First-principles data

According to optB88-vdW//rev-vdW-DF2, the reaction HCOOH* → CHOH* + O* on Rh(211) precovered with 2.8 CH2CHCH2 per nm² (1.07 nm² cell) (remark: the same calculation in rev-vdW-DF2 missed its lab check on clean surfaces' barriers; the layer rearranges into a higher form than its reference, and a lower one may exist; the barrier may be too high, as the path starts above the reactants' lowest state) has an ETS − E(separately adsorbed products) of 0.93 eV. According to optB88-vdW//rev-vdW-DF2, the elementary step Si3H8* → SiH3SiHSiH3* + H* on the Si termination of tetragonal MoSi2(112) at 6.5 nm⁻² Br precoverage (periodic surface cell of 1.24 square nanometres) (remark: the same calculation in rev-vdW-DF2 missed its lab check on clean surfaces' barriers; the surface itself rearranges; the layer rearranges into a higher form than its reference, and a lower one may exist; the layer has a lower arrangement that the search missed) has an ETS − E(separately adsorbed products) of 1.22 eV. At the optB88-vdW//rev-vdW-DF2 level, the reaction Ru(Me-amd)(CO)* → Ru(CO)* + Me-amd* on Ru(10-15) precovered with 11.8 O per nm² (1.35 nm² cell, Me-amd: N,N'-dimethylacetamidinate) (remark: the same calculation in rev-vdW-DF2 missed its lab check on clean surfaces' barriers; the layer rearranges into a higher form than its reference, and a lower one may exist; the saddle has no imaginary mode on a rigid slab; the search may have missed a lower arrangement of the layer; DFT didn't follow the whole path) shows an ETS − E(separately adsorbed products) of 2.66 eV. According to RPBE//rev-vdW-DF2, the reaction Ni(CH2CHCH2)2* → Ni(CH2CHCH2)* + CH2CHCH2* on Si-terminated NiSi2(111) precovered with 15.6 Ni per nm² (1.15 nm² cell) (remark: an earlier saddle may be higher; the top lies below the separated reactants or products) has an ETS − E(separately adsorbed products) of 0.21 eV and a transition-state energy referenced to the vapour-phase reactant of -0.82 eV. According to r²SCAN+rVV10//rev-vdW-DF2, the reaction HI* → H* + I* on Mo(110) precovered with 10.7 F per nm² (1.12 nm² cell) (remark: the same calculation in rev-vdW-DF2 missed its lab check on clean surfaces' barriers; the layer rearranges into a higher form than its reference, and a lower one may exist; the layer has a lower arrangement that the search missed; the saddle is mainly another motion than the bond's breaking) has an ETS − E(separately adsorbed products) of 2.43 eV. According to RPBE//rev-vdW-DF2, the CH4* → CH3* + H* step on NbSi2(10-12) with Si termination and 7.8 CH3 per nm² preadsorbed (periodic surface cell of 1.53 square nanometres) (remark: the surface itself rearranges; the layer rearranges into a higher form than its reference, and a lower one may exist; may include a further rebuilding of the surface) has an ETS − E(separately adsorbed products) of 0.85 eV. At the rev-vdW-DF2 level, the reaction SiH2I2* → SiH2I* + I* on Co/Si-terminated CoSi(100) precovered with 5.1 I per nm² (1.17 nm² cell) (remark: this method missed its lab check on clean surfaces' barriers; the layer rearranges into a higher form than its reference, and a lower one may exist; the search may have missed a lower arrangement of the layer; only an estimate, as no saddle converged) shows an ETS − E(separately adsorbed products) of 0.44 eV. At the RPBE//rev-vdW-DF2 level, the splitting of surface-bound HCOOH into surface-bound HCOO and H on the iridium (111) surface already carrying 1.9 cyclopentadienyl ligands per square nanometer (periodic surface cell of 1.61 square nanometres) (remark: the layer has a lower arrangement that the search missed) shows an ETS − E(separately adsorbed products) of 0.64 eV. At the RPBE//rev-vdW-DF2 level, HCl* → Cl* + H* on Si-terminated tetragonal WSi2(112) with 7.2 preadsorbed N atoms per nm² (periodic surface cell of 1.24 square nanometres) (remark: the surface itself rearranges; the saddle has no imaginary mode on a rigid slab) shows an ETS − E(separately adsorbed products) of 1.99 eV. At the rev-vdW-DF2 level, the Si3H8* → SiH3SiH2* + SiH3* step on Si-terminated C54 TiSi2(111) at a N(CH3)2 pre-coverage of 3.7 nm⁻² (periodic surface cell of 1.36 square nanometres) (remark: this method missed its lab check on clean surfaces' barriers; the layer rearranges into a higher form than its reference, and a lower one may exist; a lower path, on which other bonds change too, may exist) shows an ETS − E(separately adsorbed products) of 1.33 eV. According to RPBE//rev-vdW-DF2, SiH3CH3(ads) → SiH2CH3(ads) + H(ads) on Si-terminated CoSi2(111), CO-precovered at 3.6 nm⁻² (periodic surface cell of 1.12 square nanometres) has an ETS − E(separately adsorbed products) of 0.90 eV and an ETS(covered) − ETS(clean), both relative to the gas phase of 0.21 eV. At the r²SCAN+rVV10//rev-vdW-DF2 level, the reaction Ni(dmap)2* → Ni(dmap)* + dmap* on Ni/Si-terminated NiSi(111) precovered with 13.0 Si per nm² (1.54 nm² cell, dmap: 1-dimethylamino-2-propoxide) (remark: the same calculation in rev-vdW-DF2 missed its lab check on clean surfaces' barriers; the surface itself rearranges; the search may have missed a lower arrangement of the layer) shows an ETS − E(separately adsorbed products) of 3.93 eV.